Simulation summary

## CsNaIBr (space group P4/nmm)
HSE06 results
magnetization M: 0.00 Bohr magnetons per atom

## rock-salt ZrC (space group Fm-3m)
PBE results
formation energy: -0.86 eV/atom
experimental value: formation enthalpy = -47.8 kcal/mol

## La3CuO6 (space group P2/m), no spin
r2SCAN results
volume: 14.9 Å³ per atom

## URhB$_4$ (space group Pbam)
r2SCAN results
remark: the magnetic order is undecided
magnetization M: 0.00 Bohr magnetons per atom

## Sc2Pd2In (space group P4/mbm), temperature: 1200
PET-MAD, by classical dynamics results
mean linear thermal expansion coefficient from 300 to 1200 K by molecular dynamics with a universal interatomic potential: 16.3 ppm/K

## Zr$_2$TeBr$_6$ (space group C2/m)
r2SCAN with spin-orbit coupling results
VB-edge spin splitting Δ$_v$ from r2SCAN: 0.000 meV
Rashba parameter at the VBM (r2SCAN): 0.00 eV Å
CBM spin splitting (r2SCAN): 0.000 meV
α$_R$ (CBM, r2SCAN): 0.00 eV Å
valence-band-edge valley splitting calculated with r²SCAN: 0.000 meV

## Ni$_2$TeO$_6$ (space group P-31m)
r2SCAN results
magnetization M: 0.00 Bohr magnetons per atom

## Mn$_2$Sc$_7$S$_{10}$ (space group C2/m)
r2SCAN+rVV10 results
formation energy: -1.97 eV/atom

## Ba5Bi2O9Br2 (space group R32)
PBEsol results
volume: 22.3 Å³ per atom

## Cd$_3$AsI$_3$ (space group P3m1)
r2SCAN+rVV10 results
formation energy: -0.46 eV/atom

## Rb2LiAlF6 (space group P-3m1)
r2SCAN results
theoretical band gap: 8.13 eV

## Mg$_2$RhAu (space group Fm-3m)
r2SCAN results
formation energy: -0.56 eV/atom